Simulation summary

Crystal & Functional & Remark & Result \\
\hline
amorphous Si75Sr25 oxynitride with 67% N & r2SCAN+rVV10 & a learned potential made the glass & material density 3.370 g/cc; Young's modulus of elasticity 121 GPa; mean cationic coordination number ⟨CN⟩ 4.75; bond length averaged over all bonds 2.083 Å; formation energy relative to the pure elements -1.79 eV atom⁻¹ \\
amorphous As₄₅Te₃₅Se₁₅S₅ (at.%) & r2SCAN+rVV10 & a learned potential made the glass & material density 4.962 g/cc; Young's modulus of elasticity 17.0 GPa; average CN 2.50; bond length averaged over all bonds 2.558 Å; formation energy relative to the pure elements 0.0672 eV atom⁻¹ \\
amorphous (SnO₂)₀.₄₄(In₂O₃)₀.₁₉(ZnO)₀.₃₆₉ & r²SCAN & a learned potential made the glass & static relative permittivity ε_r 15.7 \\
amorphous (SnO₂)₀.₇₆₁(In₂O₃)₀.₀₈₇(ZrO₂)₀.₁₅₂ & r²SCAN & a learned potential made the glass & static relative permittivity ε_r 15.4 \\
amorphous (Al₂O₃)₀.₄₉₃(HfO₂)₀.₃₁₃(TiO₂)₀.₁₉₄ & r2SCAN+rVV10 & a learned potential made the glass & material density 4.967 g/cc; Young's modulus of elasticity 158 GPa; mean cationic coordination number ⟨CN⟩ 5.17; bond length averaged over all bonds 1.909 Å; formation energy relative to the pure elements -3.36 eV atom⁻¹ \\
amorphous P12Ga8Se80 & r2SCAN+rVV10 & a learned potential made the glass & material density 4.081 g/cc; Young's modulus of elasticity 15.3 GPa; average CN 2.36; bond length averaged over all bonds 2.347 Å; formation energy relative to the pure elements -0.0684 eV atom⁻¹ \\
amorphous Hf₀.₅₁Sc₀.₂₅La₀.₂₄O₁.₅₅₂N₀.₁₃₅ & r²SCAN & a learned potential made the glass & static relative permittivity ε_r 21.5 \\
amorphous Ge₃₇Te₂₄Se₃₉ (at.%) & r2SCAN+rVV10 & a learned potential made the glass & material density 4.762 g/cc; Young's modulus of elasticity 19.6 GPa; average CN 2.73; bond length averaged over all bonds 2.495 Å; formation energy relative to the pure elements -0.0962 eV atom⁻¹ \\
amorphous Hf60Ba35Al5 oxynitride with 15% N & r2SCAN+rVV10 & a learned potential made the glass & material density 7.308 g/cc; Young's modulus of elasticity 82.5 GPa; mean cationic coordination number ⟨CN⟩ 5.99; bond length averaged over all bonds 2.357 Å; formation energy relative to the pure elements -3.21 eV atom⁻¹ \\
amorphous (Ta₂O₅)₀.₈(Y₂O₃)₀.₁₄(Al₂O₃)₀.₀₆ & r2SCAN+rVV10 & a learned potential made the glass & material density 7.192 g/cc; Young's modulus of elasticity 91.3 GPa; mean cationic coordination number ⟨CN⟩ 5.74; bond length averaged over all bonds 2.011 Å; formation energy relative to the pure elements -3.14 eV atom⁻¹ \\
amorphous Al₀.₇₂Zr₀.₂₂Hf₀.₀₆O₀.₈₇₂N₀.₅₁₂ & r2SCAN with HSE06's shift & a learned potential made the glass & computed E_g (Tauc) 3.81 eV; refractive index n at λ = 633 nm 2.043 \\
amorphous (SiO₂)₀.₈₁(Y₂O₃)₀.₁₀₇(Al₂O₃)₀.₀₈₃ & HSE06 & a learned potential made the glass & computed band gap (tail states included) 5.83 eV \\